CaAl2O4 [P21/m]; WC (remark: doubtful); harmonic mean of the directional hole effective masses 1.135 m_0
SnGeSe2S [P21]; DFT-HSE06; calculated VBM–CBM gap 1.70 eV
FePd₂O₆, Pd(Fe)⁰ center in a sheet, 36-atom cell, chemical potentials of the pure elements; DFT-HSE06 (remark: doubtful: it includes the strain energy of another functional's geometry); formation enthalpy 2.24 eV
CoPt₄Cu₅ [P1̄, triclinic]; EAM (force field); bulk modulus K 180 GPa